transition-state theory on CCSD(T)//ωB97M-V predicts that the gas-phase reaction AlBr3 + H2S → AlBr2(SH) + HBr (remark: not checked against measurements; the saddle lies below the separated products; the barrier from the reactants' complex may be much higher) has a log10 of the reaction frequency per molecule (s⁻¹) in 100 Pa of co-reactant at 200 °C of 0.3, a log10 of the reaction frequency per molecule (s⁻¹) in 100 Pa of co-reactant at 300 °C of 0.7 and a log10 of the reaction frequency per molecule (s⁻¹) in 100 Pa of co-reactant at 400 °C of 1.0. transition-state theory on ωB97M(2)//PBE0-D3(BJ) gives the gas-phase reaction Ir(C5Me5)(CO)2 + NH3 → Ir(NH2)(CO)2 + C5Me5H (remark: not checked against measurements; the saddle lies below the separated products; the barrier from the reactants' complex may be much higher) a log10 of the reaction frequency per molecule (s⁻¹) in 100 Pa of co-reactant at 200 °C of -15.0, a log10 of the reaction frequency per molecule (s⁻¹) in 100 Pa of co-reactant at 300 °C of -12.1 and a log10 of the reaction frequency per molecule (s⁻¹) in 100 Pa of co-reactant at 400 °C of -10.0. transition-state theory on CCSD(T)//PBE0-D3(BJ) predicts that the gas-phase reaction BiCl3 + HF → BiFCl2 + HCl (remark: not checked against measurements; the barrier from the reactants' complex may be much higher) has a log10 of the reaction frequency per molecule (s⁻¹) in 100 Pa of co-reactant at 200 °C of -2.2, a log10 of the reaction frequency per molecule (s⁻¹) in 100 Pa of co-reactant at 300 °C of -1.2 and a log10 of the reaction frequency per molecule (s⁻¹) in 100 Pa of co-reactant at 400 °C of -0.6. transition-state theory on ωB97M(2)//PBE0-D3(BJ) gives the gas-phase reaction Si(OEt)4 + H2O → Si(OH)(OEt)3 + EtOH (remark: not checked against measurements; the barrier from the reactants' complex may be much higher) a log10 of the reaction frequency per molecule (s⁻¹) in 100 Pa of co-reactant at 200 °C of -8.4, a log10 of the reaction frequency per molecule (s⁻¹) in 100 Pa of co-reactant at 300 °C of -6.7 and a log10 of the reaction frequency per molecule (s⁻¹) in 100 Pa of co-reactant at 400 °C of -5.4. transition-state theory on CCSD(T)//PBE0-D3(BJ) predicts that the gas-phase reaction CrO2Cl2 + HF → CrO2FCl + HCl (remark: not checked against measurements; the program warned about an electronic state; the barrier from the reactants' complex may be much higher) has a log10 of the reaction frequency per molecule (s⁻¹) in 100 Pa of co-reactant at 200 °C of -5.3, a log10 of the reaction frequency per molecule (s⁻¹) in 100 Pa of co-reactant at 300 °C of -3.9 and a log10 of the reaction frequency per molecule (s⁻¹) in 100 Pa of co-reactant at 400 °C of -2.9. transition-state theory on PBE0-D3(BJ) gives the gas-phase reaction Mo(OMe)6 + H2O → Mo(OH)(OMe)5 + MeOH (remark: not checked against measurements; the barrier from the reactants' complex may be much higher) a log10 of the reaction frequency per molecule (s⁻¹) in 100 Pa of co-reactant at 200 °C of -5.6, a log10 of the reaction frequency per molecule (s⁻¹) in 100 Pa of co-reactant at 300 °C of -4.4 and a log10 of the reaction frequency per molecule (s⁻¹) in 100 Pa of co-reactant at 400 °C of -3.5. transition-state theory on r²SCAN-D4//PBE0-D3(BJ) predicts that the gas-phase reaction Ta(OEt)5 + H2 → TaH(OEt)4 + EtOH (remark: not checked against measurements; the saddle lies below the separated products) has a log10 of the reaction frequency per molecule (s⁻¹) in 100 Pa of co-reactant at 200 °C of -8.2, a log10 of the reaction frequency per molecule (s⁻¹) in 100 Pa of co-reactant at 300 °C of -6.1 and a log10 of the reaction frequency per molecule (s⁻¹) in 100 Pa of co-reactant at 400 °C of -4.7. transition-state theory on CCSD(T)//PBE0-D3(BJ) gives the gas-phase reaction WCp2H2 + NH3 → WCp2H(NH2) + H2 (remark: not checked against measurements; the barrier from the reactants' complex may be much higher) a log10 of the reaction frequency per molecule (s⁻¹) in 100 Pa of co-reactant at 200 °C of -24.6, a log10 of the reaction frequency per molecule (s⁻¹) in 100 Pa of co-reactant at 300 °C of -19.8 and a log10 of the reaction frequency per molecule (s⁻¹) in 100 Pa of co-reactant at 400 °C of -16.3. transition-state theory on ωB97M-V//PBE0-D3(BJ) predicts that the gas-phase reaction Mo(NMe2)6 + NH3 → Mo(NH2)(NMe2)5 + HNMe2 (remark: not checked against measurements; the barrier from the reactants' complex may be much higher) has a log10 of the reaction frequency per molecule (s⁻¹) in 100 Pa of co-reactant at 200 °C of -26.9, a log10 of the reaction frequency per molecule (s⁻¹) in 100 Pa of co-reactant at 300 °C of -21.9 and a log10 of the reaction frequency per molecule (s⁻¹) in 100 Pa of co-reactant at 400 °C of -18.3. transition-state theory on ωB97M-V//PBE0-D3(BJ) predicts that the gas-phase reaction SeI2 + H2O → SeI(OH) + HI (remark: not checked against measurements; the barrier from the reactants' complex may be much higher) has a log10 of the reaction frequency per molecule (s⁻¹) in 100 Pa of co-reactant at 200 °C of -11.7, a log10 of the reaction frequency per molecule (s⁻¹) in 100 Pa of co-reactant at 300 °C of -9.2 and a log10 of the reaction frequency per molecule (s⁻¹) in 100 Pa of co-reactant at 400 °C of -7.4. transition-state theory on CCSD(T)//PBE0-D3(BJ) gives the gas-phase reaction NiCp2 + H2 → NiCpH + CpH (remark: not checked against measurements; the saddle lies below the separated products; a large T1 diagnostic; the program warned about an electronic state; oxidative addition wasn't searched) a log10 of the reaction frequency per molecule (s⁻¹) in 100 Pa of co-reactant at 200 °C of -15.2, a log10 of the reaction frequency per molecule (s⁻¹) in 100 Pa of co-reactant at 300 °C of -11.7 and a log10 of the reaction frequency per molecule (s⁻¹) in 100 Pa of co-reactant at 400 °C of -9.2. transition-state theory on CCSD(T)//PBE0-D3(BJ) gives the gas-phase reaction Si(OEt)4 + H2S → Si(OEt)3(SH) + EtOH (remark: not checked against measurements; the barrier from the reactants' complex may be much higher) a log10 of the reaction frequency per molecule (s⁻¹) in 100 Pa of co-reactant at 200 °C of -12.9, a log10 of the reaction frequency per molecule (s⁻¹) in 100 Pa of co-reactant at 300 °C of -10.3 and a log10 of the reaction frequency per molecule (s⁻¹) in 100 Pa of co-reactant at 400 °C of -8.5.